crystal & space group & theory & result \\
\hline
Sc2Cr4Si5 & Ibam & r2SCAN & field gradient Vzz (Sc) 1.39 ×10²¹ V/m²; field gradient's asymmetry (Sc) 0.92; quadrupole coupling size (Sc) 7.42 MHz; highest NQR line (Sc) 1.44 MHz \\
YAgAu & Cmcm & r2SCAN & field gradient Vzz (Y) 0.54 ×10²¹ V/m²; field gradient's asymmetry (Y) 0.57; field gradient Vzz (Ag) -1.84 ×10²¹ V/m²; field gradient's asymmetry (Ag) 0.51 \\